Computed values

At the DFT-HSE06 level, Er on Sb's site in stibnite Sb2S3 [Pnma] (on the 4c site with 5 S neighbours at a mean 2.70 Å) shows a nearest-neighbour Er–S distance, charge state +2 of 2.68 Å, a distance of the Er atom from the lattice site, charge +2 of 0.88 Å, a nearest-neighbour Er–S distance, charge state 0 of 2.74 Å, a distance of the Er atom from the lattice site, charge 0 of 0.43 Å, a nearest-neighbour Er–S distance, charge state -2 of 2.74 Å and a distance of the Er atom from the lattice site, charge -2 of 0.43 Å.